First-principles data

According to r2SCAN molecular dynamics, one impact of a neutral 25 eV Ar atom on reconstructed clean β-Si3N4(0001) (at normal incidence, lateral offsets 1.78 Å from N (0.8 Å down from the top) and 0.46 Å from Si (1.9 Å down from the top), surface at 0 K) (remark: one trajectory, not a mean) has a maximum depth d_max of Ar below the topmost host atom (negative above it) of 0.75 Å, a nearest approach of the impinging particle to any nitrogen atom of 1.97 Å, a nearest approach of the impinging particle to any silicon atom of 1.58 Å, an energy of the most energetic Si recoil in the target of 4.64 eV and an energy of the most energetic N recoil in the target of 3.02 eV.
At the r2SCAN molecular dynamics level, one impact of a neutral 25 eV Ar atom on Si(100)-(2×1), with one Cl on each dimer atom, after 3.4 exchanges per nm² of Cl for F (incident along the normal, on a line that passes 1.55 Å from F 1.5 Å above the top and 1.89 Å from Si at the top, slab at 0 K) (remark: one trajectory, not a mean) shows a maximum depth d_max of Ar below the topmost host atom (negative above it) of 1.09 Å, a nearest approach of the impinging particle to any chlorine atom of 2.61 Å, a nearest approach of the impinging particle to any fluorine atom of 1.86 Å, a nearest approach of the impinging particle to any silicon atom of 1.87 Å, an energy of the most energetic Si recoil in the target of 3.00 eV and an energy of the most energetic Cl recoil in the target of 0.90 eV.